Computed values

NiTa4 [I4/m, no. 87], fixed Ta4Pd cell by PBEsol -> computed electronic band gap 0.00 eV
Sn2V [P6422, no. 181], fixed NbSn2 cell by vdW-DF2 -> computed electronic band gap 0.00 eV